First-principles data

SnGe2O6 (C222) by DFT (PBE) (remark: doubtful) → harmonic average of the effective mass of holes over crystal directions 3.639 m_0
PtNi3Sn4 (R3m) by DFT (PBE) → average volume per atom 18 Å³ per atom
K3Co2O4 (Cmcm) by r2SCAN meta-GGA → maximum spin magnetic moment on a single atom 1.490 μB
Al2NP (P3m1) by DFT (PBE) → average volume per atom 15 Å³ per atom
Zr2Se3Te (Cm), -0.5% biaxial strain in the (100) plane by DFT-LDA → average volume per atom 25 Å³ per atom
Hg5ZnSSe5 (Pm) by Stillinger-Weber (force field) → isotropic shear modulus μ (Hill approximation) 20.96 GPa, aggregate Young's modulus Y (VRH) 56.04 GPa, ν_H 0.337, longitudinal sound speed in the polycrystalline material 3.309 km/s, isotropic aggregate V_S 1.642 km/s, Debye temperature from elastic wave velocities 183.8 K
KYPt2As2 (Pmm2), on the lattice of KYPt2Sb2 by r2SCAN meta-GGA → average DOS within approximately ±0.2 eV of the Fermi level 0.500 states/eV per atom
Cu8O3S (P-42m), -2% uniaxial strain along [110] by MACE-MPA-0+D3(BJ) (machine-learned potential) → strain energy per atom -0.370 meV per atom, σ (uniaxial, tension positive) 0.439 GPa
ZrGeSi2O8 (Pm) by MACE-MPA-0 (machine-learned potential) → minimum optical phonon frequency ω_min at the Γ point (imaginary modes negative) 144.9 cm^-1
AlB2-type zirconium diboride, -3.6% biaxial strain in the (0001) plane, other dimensions held by PET-MAD-S 1.6 (machine-learned potential) → minimum optical phonon frequency ω_min at the Γ point (imaginary modes negative) 471.4 cm^-1
GeBiSbSe4 (I-4m2) by DFT (PBEsol) → average volume per atom 26 Å³ per atom
GST124 (GeSb2Te4), 2D form, +0.5% uniaxial strain in its plane, at right angles to a shortest lattice vector by r2SCAN meta-GGA → average nearest-neighbor distance 2.971 Å, distance between the outermost atomic planes 11.11 Å, shortest Te nearest-neighbour distance 2.817 Å, distance from tellurium to the furthest atom in its first coordination sphere 3.330 Å, transverse in-plane strain ε_trans -0.113 %
HfZr2SiO8 (P2/m) by SevenNet-l3i5 (machine-learned potential) (remark: without LO-TO splitting) → highest Γ-point phonon frequency 830 cm^-1
SnPbS4 (P3m1) by PBE+D3(BJ) → CBM effective mass 0.34 m_0
GeSnPCl (R3m) by PET-OMat-S (machine-learned potential) (remark: doubtful: it relaxed to a cell whose proportions differ from the given one's by over 8%) → isotropic shear modulus μ (Hill approximation) 10.49 GPa, aggregate Young's modulus Y (VRH) 26.58 GPa, elastic stiffness c11 49.72 GPa, elastic stiffness c12 19.48 GPa, elastic stiffness c13 12.98 GPa, elastic stiffness c33 15.44 GPa
GeSiN2O (Cm), -1.5% uniaxial strain along [010] by DFT (PBE) (remark: doubtful) → harmonic average of the effective mass of holes over crystal directions 2.620 m_0
Ge5Sn (I-4m2) by DFT (PBE) → average DOS within approximately ±0.2 eV of the Fermi level 0.058 states/eV per atom
NiSnP2O8 (C2/m) by DFT (PBE) (remark: doubtful) → CBM effective mass 3.67 m_0
HfWTi2Si4 (Pm), -1% uniaxial strain along [010] by DFT (PBEsol) → cell length a 5.003 Å, b-axis length 3.666 Å, unit-cell edge length c 6.467 Å, ρ 7.986 g/cm3, average nearest-neighbor distance 2.477 Å, shortest Si nearest-neighbour distance 2.386 Å
Sm2CuS4 (I4/mmm) by DFT (PBEsol) → average DOS within approximately ±0.2 eV of the Fermi level 2.506 states/eV per atom, spin polarization ratio near the Fermi energy 89.45 %, maximum spin magnetic moment on a single atom 5.258 μB
TaW2Ti (Pmmm) by PET-MAD-S 1.6 (machine-learned potential) → average volume per atom 16 Å³ per atom
Ca2Mg4SbBi3 (Cm) by DFT (PBE) (remark: doubtful) → CBM effective mass 0.06 m_0
HfTaNb2N4 (C2/m), -1% uniaxial strain along [100] by PET-OMat-S (machine-learned potential) → average volume per atom 11 Å³ per atom
CdZnO2 (P3m1), -2.25% biaxial strain in the (0001) plane by DFT (PBE) → average volume per atom 14 Å³ per atom